Computed values

Crystal; Space group; Case; Functional; Remark; Result; experiment
monoclinic CdZn4Se2Te3; Cm, No. 8; -; r2SCAN+D3(BJ)-ATM+SOC; -; theoretical band gap 1.12 eV; -
tetragonal BaSr2In3; P4/mmm, No. 123; -; r²SCAN; -; density of states within about 0.2 eV of the Fermi level 0.614 states/eV per atom; -
orthorhombic TaNb2MoW12; Fmmm, No. 69; -; r²SCAN; -; mean distance from Ta to its 8 nearest neighbours 2.765 Å; -
orthorhombic Sr4AuZn3; Pmm2, No. 25; platinum incorporated on the gold sublattice, site fraction 1/4; HSE; -; density of states within about 0.4 eV of the Fermi level 0.641 states/eV per atom; -
tetragonal ordered PbSe0.75Te0.25; I4/mmm, No. 139; neutral lead-on-selenium antisite (site 2 of 2), supercell size: 40 atoms, reference: pure elements; GGA-PBEsol; doubtful; formation energy 2.43 eV; -
hexagonal Ca3InO; P63/mmc, No. 194; (11-20) surface plane, 10.2 Å thick film; r²SCAN; -; work function 3.38 eV; -
6H-perovskite Ba3LaRu2O9; -; rhodium incorporated on the ruthenium sublattice, site fraction 1/4; HLE16; doubtful: the moment doesn't fit the electron count, so bands are partly filled on this k-mesh; "net spin moment of the cell 7.576 μB; largest spin moment on one atom 1.939 μB"; -
hexagonal MnCoGe; P63/mmc, No. 194; -; DFT-LDA; -; magnetic moment 0.90 μB per atom; saturation moment per atom = 0.92 μB (Ni2In type, approximate)
monoclinic In3AlSb3As; Pm, No. 6; -; PET-OMAD-S (machine-learned potential); -; "shear modulus (Hill average) 21.88 GPa; Young's modulus (Hill average) 56.49 GPa; highest zone-centre vibration of the computed cell 301.9 cm⁻¹; energy of mixing from In3AlSb4 and In3AlAs4 in the Amm2 structure 14.67 meV/atom; Poisson's ratio (Hill average) 0.291; Vickers hardness (empirical estimate) 3.304 GPa"; -
orthorhombic LaAuS2; Pbcm, No. 57; neutral vacant lanthanum site, supercell size: 32 atoms, reference: pure elements; GGA-PBEsol; -; formation energy 7.83 eV; -
cubic Co21B6Sn2; Fm-3m, No. 225; manganese incorporated on the cobalt sublattice (12-fold site), site fraction 1/21; r²SCAN; -; "density of states within about 0.4 eV of the Fermi level 0.865 states/eV per atom; spin polarisation near the Fermi level -51.01 %; net spin moment of the cell 28.42 μB; largest spin moment on one atom 3.611 μB"; -
rhombohedral Ti2Mo2C3; R-3m, No. 166; -; r²SCAN; -; density of states within about 0.4 eV of the Fermi level 0.315 states/eV per atom; -
monoclinic Mg5VO6; C2/m, No. 12; nitrogen incorporated on the oxygen sublattice (site 2 of 2), site fraction 1/18; r²SCAN; -; substitution energy 3.44 eV; -
monoclinic Mo2Re2S5Te3; Pm, No. 6; arsenic incorporated on the sulfur sublattice (site 4 of 5), site fraction 1/10; HSE; doubtful: it includes the strain energy of another functional's geometry; substitution energy 0.29 eV; -
cubic Fr2TaCl6; Fm-3m, No. 225; (1 1 1) surface plane, 18.0 Å thick film; HSEsol; -; work function 3.08 eV; -
β-WP2; -; (1 0 0) surface plane, 4.7 Å thick film; HSE; -; work function 4.57 eV; -